First-principles data

| formula | symmetry | system | method | remark | result | expt. |
|---|---|---|---|---|---|---|
| monoclinic V2TaN | C2/m | (0 0 1) face, 11.3 Å film | MACE-MPA-0 (machine-learned potential) | - | surface energy 2.8 J/m2 | - |
| trigonal Zn5HgS6 | P3m1 | Bi substituting for S (site 5 of 6), 1 in 24 | r2SCAN+D3(BJ)-ATM | doubtful: the moment doesn't fit the electron count, so bands are partly filled on this k-mesh | net spin moment of the cell 0.778 μB; largest spin moment on one atom 0.192 μB | - |
| Y2Mn3FeSi4 | P-4m2 | Co substituting for Fe, 1 in 4 | N12 | doubtful | net spin moment of the cell 25.56 μB | - |
| tetragonal Cu2BaO2 | I4_1/amd | Br substituting for O, 1 in 12 | HSE | doubtful: a missing or small moment may come from starting with too little spin, or none | calculated widest gap near the Fermi level 2.236 eV; calculated gap between filled and empty levels 0.000 eV; net spin moment of the cell 0.000 μB; largest spin moment on one atom 0.000 μB | - |
| tetragonal Al5CoNi | P4/mmm | - | GGA-PBEsol | - | reflectance at 589 nm 56.44 %; refractive index at 589 nm 2.622; extinction coefficient at 589 nm 3.310; refractive index at 193 nm 0.903; extinction coefficient at 193 nm 2.502 | - |
| monoclinic SnTi2Hf2S10 | C2/m | 2D slab, 1 layer | SOGGA | - | ionization potential 6.2 eV | - |
| monoclinic Nb4Zr3N7 | Cm | - | r²SCAN | - | density of states within about 0.4 eV of the Fermi level 0.280 states/eV per atom | - |
| Zr2NiAsP | P63/mmc | - | PBEsol+DMFT | - | largest lasting moment of a d shell in the paramagnet 0.006 μB; largest instantaneous moment of a d shell 0.968 μB; mass enhancement of the quasiparticles 1.024 | - |
| orthorhombic Sn3PdPt2La2Ca | Amm2 | (0 1 0) face, 13.1 Å film | vdW-DF2 | - | density of states within about 0.2 eV of the Fermi level 0.535 states/eV per atom | - |
| monoclinic ordered Sc0.375In0.125Al0.5N | Cm | neutral antisite In on the Sc sublattice (site 3 of 3), 32-atom cell, from the pure elements | HSE | doubtful: it includes the strain energy of another functional's geometry | formation energy 5.1 eV | - |
| trigonal Zn8Hf3Sc | P3m1 | neutral Zn vacancy (site 2 of 4), 36-atom cell | r²SCAN | - | density of states within about 0.4 eV of the Fermi level 0.817 states/eV per atom | - |
| monoclinic Al6NiCo5 | P2/m | (1 0 0) face, 18.0 Å film | PET-OMAD-S (machine-learned potential) | - | surface energy 2.2 J/m2 | - |
| trigonal SnPb2SSe2 | P-3m1 | (11-20) face, 4.2 Å film | r²SCAN | - | ionization potential 4.8 eV | - |
| cubic ZnYMgCa | F-43m | Cu substituting for Zn, 1 in 8 | OFR2 | - | density of states within about 0.4 eV of the Fermi level 0.715 states/eV per atom | - |
| tetragonal Zn4Cu3Ru | P4/mmm | neutral antisite Ru on the Cu sublattice (site 3 of 3), 32-atom cell | r2SCAN+SOC | - | density of states within about 0.4 eV of the Fermi level 0.368 states/eV per atom | - |
| trigonal Zr6CO2 | P-31m | (10-10) face, 9.7 Å film | HSE | - | calculated band gap 0.0 eV | - |
| orthorhombic ordered Sc0.4Al0.6N | Imm2 | neutral Al vacancy (site 1 of 2), 50-atom cell | r²SCAN | - | net spin moment of the cell 3 μB; largest spin moment on one atom 0.583 μB | - |
| ordered Hf0.4Zr0.6S1.4Se0.6 | - | Ti substituting for Hf (next to 2 S and 4 Se) in a sheet, 1 in 4 | HSE12s | - | ionization potential 6.6 eV | - |
| monoclinic Ag2ThBa2Se5 | C2/m | (1 0 0) face, 12.7 Å film | HSE03 | - | calculated band gap 1.8 eV | - |
| bixbyite In2O3 | Ia-3 | - | vdW-DF2 | doubtful: it includes the strain energy of another functional's geometry | formation energy -1.7 eV/atom | formation enthalpy = -925.79 kJ/mol (cubic, 298.15 K) |
| monoclinic AlAu6Pd2 | C2/m | (1 0 0) face, 21.1 Å film | vdW-DF3-opt2 | doubtful: it includes the strain energy of another functional's geometry | surface energy 1.2 J/m2 | - |
| tetragonal Ag8Ge | I4/mmm | (1 0 0) face, 12.9 Å film | PET-OMat-S (machine-learned potential) | - | surface energy 0.8 J/m2 | - |
| trigonal Bi2FeZr3Hf3 | P31m | Sc substituting for Zr, 1 in 9 | HSE | - | density of states within about 0.4 eV of the Fermi level 0.450 states/eV per atom | - |
| Cd2Sn2As3Sb | P1 | - | SOGGA11 | - | volume 29 Å³/atom | - |
| monoclinic Ta2CSeS | P2/m | - | r²SCAN | - | calculated band gap 0.0 eV | - |
| Al2SnTe | I-42d | Ge substituting for Sn, 1 in 8 | r²SCAN | - | lattice constant a 6.195 Å; lattice constant c 12.44 Å; mean distance from the doped site to its 4 nearest neighbours 2.484 Å; change in volume per atom -1.514 % | - |
| PtAuAg2 | Pmm2 | (110) surface, 6.9 Å film | HSE | - | density of states within about 0.2 eV of the Fermi level 0.266 states/eV per atom | - |
| trigonal Ni2PtCo3 | P3m1 | (11-20) face, 7.7 Å film | HSE | - | largest spin moment on one atom 2.320 μB | - |
| orthorhombic Sr3AsBi | Pmmn | (1 0 0) face, 7.2 Å film | r2SCAN+SOC | doubtful: it includes the strain energy of another functional's geometry | surface energy 0.7 J/m2 | - |
| tetragonal ordered TiFeRhGa0.5Al0.5 | P-4m2 | - | GGA-PBEsol | - | calculated gap between filled and empty levels 0.000 eV | - |
| monoclinic ZnLiKTe2 | C2/m | - | r²SCAN | - | volume 30 Å³/atom | - |
| tetragonal MnMg4STe4 | I-4 | - | HSE | - | largest spin moment on one atom 4.550 μB | - |